DFT results

r2SCAN meta-GGA gives tetragonal CoFeAlS4 in P4122, tetragonal an effective mass of electrons in the (001) plane of 4.0 m0 and an electron effective mass along the c axis of 9.8 m0. r2SCAN meta-GGA predicts that tetragonal HfPdPtAu in I-4m2, tetragonal has an average Bader volume of Hf of 12.2 Å3, an average Bader volume of Pd of 16.3 Å3, an average Bader volume of Pt of 19.3 Å3 and an average Bader volume of Au of 18.5 Å3.